DFT results

Task: estimate the transition-state theory on r2SCAN+rVV10 result for the reaction MoCl5 → MoCl4* + Cl* at a full inhibitor layer of N,N-dimethylaniline (bound by PhNMe2 → C8H10N* + ½ H2; 2.0 per nm²), less one molecule per cell, on clean (110) surface of tungsten (lateral cell area 1.48 nm², under 10 Pa of gas) (remark: not checked against measurements; with estimated vibrations).
Answer: base-10 logarithm of the Arrhenius A factor for reaction from the adsorbed precursor state in s⁻¹ at 400 °C 13.2 and lg(k/s⁻¹) for the reaction starting from the adsorbed state, 400 °C 11.6

Task: estimate the transition-state theory on r2SCAN+rVV10 result for the reaction O-[C3H9Si]* + Si2Cl6 → O-Si(SiCl3)Cl2* + [C3H9Si]Cl at a full inhibitor layer of (dimethylamino)trimethylsilane (bound by SiMe3(NMe2) + H* → SiC3H9* + C2H7N; 2.8 per nm²), less one molecule per cell, on amorphous SiO2 with 4.1 OH per nm² (1.45 nm² cell, gas at 10 Pa) (remark: not checked against measurements; a higher saddle may lie on the way; one patch of a glass that a learned potential made; the slab has a lower form; with estimated vibrations).
Answer: base-10 logarithm of the Arrhenius A factor for reaction from the adsorbed precursor state in s⁻¹ at 400 °C 11.7 and lg(k/s⁻¹) for the reaction starting from the adsorbed state, 400 °C -6.7

Task: estimate the transition-state theory on r2SCAN+rVV10 result for the reaction [C2H5O]* + HfCp(NMe2)3 → NMe2* + [C2H5O]Hf(C5H5)(NMe2)2 (HfCp(NMe2)3 = (cyclopentadienyl)tris(dimethylamido)hafnium) at a full inhibitor layer of ethanol (bound by EtOH → C2H5O* + ½ H2; 4.7 per nm²) on clean (111) surface of copper (lateral cell area 1.48 nm², under 10 Pa of gas) (remark: not checked against measurements; an unconfirmed saddle; with estimated vibrations).
Answer: base-10 logarithm of the Arrhenius A factor for reaction from the adsorbed precursor state in s⁻¹ at 250 °C 12.7 and lg(k/s⁻¹) for the reaction starting from the adsorbed state, 250 °C 1.1

Q: What does transition-state theory on r2SCAN+rVV10 give for the reaction Hf(NMe2)4 → Hf(NMe2)3* + NMe2* (Hf(NMe2)4 = tetrakis(dimethylamido)hafnium) at a full inhibitor layer of acetylacetone (enol) (bound by Hacac → C5H7O2* + ½ H2; 2.5 per nm²) on bare Ru(0001) (1.57 nm² cell, gas at 10 Pa) (remark: not checked against measurements; from a constrained structure, not a true saddle; the inhibitors move aside, over an unknown barrier; with estimated vibrations)?
A: The base-10 logarithm of the Arrhenius A factor for reaction from the adsorbed precursor state in s⁻¹ at 250 °C is 8.6 and the lg(k/s⁻¹) for the reaction starting from the adsorbed state, 250 °C is -5.3.

Q: What does transition-state theory on r2SCAN+rVV10 give for the reaction N-H* + Ru(tmm)(CO)3 → N-Ru(CO)3(tmm·H)* (Ru(tmm)(CO)3 = tricarbonyl(trimethylenemethane)ruthenium) at a full inhibitor layer of trichloro(propyl)silane (bound by Si(nPr)Cl3 + H* → SiC3H7Cl2* + HCl; 2.6 per nm²) on amorphous Si3N4 with 4.3 NH2 and 4.3 NH per nm² (1.16 nm² cell, gas at 10 Pa) (remark: not checked against measurements; a higher saddle may lie on the way; from a constrained structure, not a true saddle; its edge-sharing tetrahedra may be unusually reactive; one patch of a glass that a learned potential made; the slab has a lower form; with estimated vibrations)?
A: The base-10 logarithm of the Arrhenius A factor for reaction from the adsorbed precursor state in s⁻¹ at 250 °C is 13.2 and the lg(k/s⁻¹) for the reaction starting from the adsorbed state, 250 °C is -14.1.

Q: What does transition-state theory on r2SCAN+rVV10 give for the reaction [C5H14NSi]* + InMe3 → Me* + [C5H14NSi]InMe2* (InMe3 = trimethylindium) at a full inhibitor layer of (dimethylamino)trimethylsilane (bound by SiMe3(NMe2) → SiC5H14N* + ½ H2; 2.0 per nm²) on bare Mo(110) (1.54 nm² cell, gas at 10 Pa) (remark: not checked against measurements; from a constrained structure, not a true saddle; with estimated vibrations)?
A: The base-10 logarithm of the Arrhenius A factor for reaction from the adsorbed precursor state in s⁻¹ at 250 °C is 10.8 and the lg(k/s⁻¹) for the reaction starting from the adsorbed state, 250 °C is 4.3.

Task: estimate the transition-state theory on r2SCAN+rVV10 result for the reaction [CHO2]* + MoO2Cl2 → Cl* + [CHO2]MoO2Cl* at a full inhibitor layer of HCOOH (bound by HCOOH + OH* → CHO2* + H2O; 4.5 per nm²), less one molecule per cell, on amorphous Al2O3 with 7.2 OH per nm² (1.11 nm² cell, gas at 10 Pa) (remark: not checked against measurements; one patch of a glass that a learned potential made; other bonds change too; the slab has a lower form; with estimated vibrations).
Answer: base-10 logarithm of the Arrhenius A factor for reaction from the adsorbed precursor state in s⁻¹ at 400 °C 13.2 and lg(k/s⁻¹) for the reaction starting from the adsorbed state, 400 °C 5.9

Task: estimate the transition-state theory on r2SCAN+rVV10 result for the reaction [C6H6N]* + RuCp2 → C5H5* + [C6H6N]Ru(C5H5) (RuCp2 = bis(cyclopentadienyl)ruthenium) at a full inhibitor layer of aniline (bound by aniline → C6H6N* + ½ H2; 4.5 per nm²) on clean TiN(100) surface (lateral cell area 1.78 nm², under 10 Pa of gas) (remark: not checked against measurements; from a constrained structure, not a true saddle; its electronic state is in doubt; with estimated vibrations).
Answer: base-10 logarithm of the Arrhenius A factor for reaction from the adsorbed precursor state in s⁻¹ at 250 °C 12.8 and lg(k/s⁻¹) for the reaction starting from the adsorbed state, 250 °C -32.8